formula  case  functional  remark  arithmetic mean of the F-Hf ICOHP over added F atoms bonded to 1 Hf [eV]  mean F-Hf bond order (ICOBI) for added F bonded to 1 Hf
a-HfO₂ (6.7 OH/nm²) with 3.3 HF/nm² adsorbed  surface area of 1.20 nm² per cell  r2SCAN+rVV10  a rebuilt layer, which a real surface needn't reach; from a provisional projection; one patch of a glass that a learned potential made  -5.81  0.63